When BaNiRh2 (#166) is calculated with r2SCAN, the daylight through a 10 nm film is 25 %.
When MnCoRuAl (#216) is calculated with r2SCAN + spin-orbit coupling, the magnetic anisotropy constant is 0.95 MJ/m³ and the magnetic anisotropy energy is 0.15 meV per magnetic atom.
When La5Ir2In2 (#64) is calculated with r2SCAN, the field gradient Vzz (Ir) is -37.0 ×10²¹ V/m², the field gradient's asymmetry (Ir) is 0.54, the quadrupole coupling size (Ir) is 730 MHz and the highest NQR line (Ir) is 382 MHz.
We ran r2SCAN on the 193Ir Mössbauer spectrum of Mg3NiIr2 (Cmmm) and found that its quadrupole splitting (Ir) is -0.62 mm/s, its field gradient Vzz (Ir) is -3.98 ×10²¹ V/m² and its field gradient's asymmetry (Ir) is 0.17.
We ran r2SCAN on Ba3Au2In7 (#166) and found that its field gradient Vzz (Au) is -11.5 ×10²¹ V/m², its field gradient's asymmetry (Au) is 0.00, its quadrupole coupling size (Au) is 152 MHz and its highest NQR line (Au) is 76.2 MHz.
We ran r2SCAN+rVV10 on TlAg2InSe4 (#82) and found that its field gradient Vzz (In) is 0.25 ×10²¹ V/m², its quadrupole coupling size (In) is 4.74 MHz and its highest NQR line (In) is 0.791 MHz.
We ran r2SCAN on Sr3Au3Zn2 (#63) and found that its field gradient Vzz (Zn) is 3.17 ×10²¹ V/m², its quadrupole coupling size (Zn) is 9.36 MHz and its highest NQR line (Zn) is 2.81 MHz.
When Ge7Si25 (#1) is calculated with r2SCAN + spin-orbit coupling (remark: The undoped crystal's own electrons and holes change the coefficient by 10 μV/K or more up to 10¹⁸ per cm³ at 600 K and up to 10¹⁹ at 900 K, and the second set's often at heavier doping and lower temperature too. Those values hang on the gap, and on giving electrons and holes the same relaxation time. r2SCAN usually makes a gap too narrow. HSE06 gives these bands a gap of 1.03 eV), the undoped Seebeck coefficient with scattering by density of states (300 K) is 667 μV/K.
We ran r2SCAN on ScAuSi (#187) and found that its field gradient Vzz (Au) is 8.79 ×10²¹ V/m², its field gradient's asymmetry (Au) is 0.00, its quadrupole coupling size (Au) is 116 MHz and its highest NQR line (Au) is 58.1 MHz.
When NaCaMnBr6 (#149) is calculated with HSE06, the computed band gap is 0.3 eV.
When Co on Ti's site in SrTiO3 (R-3c) is calculated with r2SCAN with HSE06 band edges (remark: further charges may be stable; By its imaginary polar vibration the perfect crystal would distort at 0 K, and these numbers are for the undistorted form), the classical barrier to nonradiative capture (electron capture at charge 0) is 0.65 eV.
When holes in C8H7CuO2S (#7) is calculated with r2SCAN + spin-orbit coupling, the Seebeck coefficient at 600 K (doping 1e+18 per cm³) is 555 μV/K, the Seebeck coefficient at 600 K (doping 1e+19 per cm³) is 357 μV/K and the Seebeck coefficient at 600 K (doping 1e+20 per cm³) is 160 μV/K.
We ran r2SCAN+U on MgCoMn3O8 (#8) and found that its elastic constant (C44) is 72.4 GPa, its elastic constant (C55) is 50.6 GPa, its elastic constant (C66) is 52.6 GPa, its elastic constant (C15) is -17.1 GPa, its elastic constant (C25) is 11.6 GPa and its elastic constant (C35) is 17.0 GPa.
When K3IrO5 (P3121) is calculated with r2SCAN, the field gradient Vzz (Ir) is -71.0 ×10²¹ V/m², the field gradient's asymmetry (Ir) is 0.06, the quadrupole coupling size (Ir) is 1400 MHz and the highest NQR line (Ir) is 701 MHz.
When holes in double perovskite Sr2InTaO6 is calculated with HSE06 + spin-orbit coupling, the highest power factor over relaxation time (300 K) is 27 ×10¹⁰ W/(m K² s), the highest power factor over relaxation time (600 K) is 33 ×10¹⁰ W/(m K² s) and the highest power factor over relaxation time (900 K) is 34 ×10¹⁰ W/(m K² s).
We ran r2SCAN with HSE06 band edges on Mo on the Lu site in Na2LuMoO4(PO4) (#73) (in the growth regime where the defect forms most readily) and found that its formation energy with Fermi level at valence band top (charge -1) is 6.77 eV.